According to r²SCAN, Ni3CoGdCa (R3m) has a volume of 15.4 Å³ per atom. At the r2SCAN+rVV10 level, a (10-13)-oriented Mo3WAs8Te8 surface (P3m1) (remark: may be polar) shows a surface energy σ of 0.62 J/m². According to HSE06+D3, α-PtO2 (P63mc) has a volume of 11.4 Å³ per atom. According to rev-vdW-DF2, Pa3C (Immm) has a volume of 20.9 Å³ per atom. According to r²SCAN, Mg2GaAsN4 (I-4) has a volume of 11.8 Å³ per atom. According to r²SCAN, bixbyite Y2O3 has a crystallographic density Dx of 5.02 g/cm3, an energy above the convex hull of competing phases of -549 meV/atom and a cohesive energy of 7.21 eV/atom. In the lab, it shows a density of 5.03 g/cm³ (bcc) and a cohesive energy of 7.257 eV per atom (heats of formation). At the r²SCAN level, TaAuCu2Te4 (P-42m) shows a net magnetization of 0.00 μB/atom. According to r²SCAN, a (10-17)-oriented Sn4BiPTe4 surface (R3m) has a surface energy σ of 0.26 J/m².